Computed values

Compound  Symmetry  System  Functional  Result
SiN2  Pa-3  (110) surface, 7.9 Å film  BEEF-vdW  valence band maximum below the vacuum level 5.80 eV
Mg₂NiAg  P4/mmm  -  DFT-LDA  density of states within about 0.4 eV of the Fermi energy 0.414 states/eV per atom
Nb₈Ge  Fmmm  neutral vacant niobium site (next to 2 Ge and 12 Nb), 36-atom cell  r²SCAN+SOC  density of states within about 0.4 eV of the Fermi energy 0.931 states/eV per atom
HfSn₃S₂Se₆  P2/m  tellurium atom occupying a sulfur lattice site, 1 in 4  r²SCAN+D3(BJ)  lattice parameter along the a axis 6.609 angstrom; cell length b 3.789 angstrom; c lattice constant 12.49 angstrom; avg. dopant–NN distance (3 neighbors) 2.875 angstrom; relative change in mean atomic volume 2.772 %